First-principles data

Compound; Space group; System; Theory; Distance from Ge to its nearest atom (at the core, charge 0) [Å]; Löwdin charge of Ge (at the core, charge 0) [e]; Distance of its best site from the core's centre (charge 0) [Å]; Excess Voronoi volume of its best site in the clean core (charge 0) [%]
C; Fd-3m, No. 227; Ge_C at the 90° Shockley partial, Burgers vector 1/6⟨112⟩, line along ⟨110⟩, glide plane (111), core structure: glide set, with the double-period reconstruction, one defect per 10.1 Å of line; DFT (r2SCAN); 1.80; 0.99; 2.4; 11.8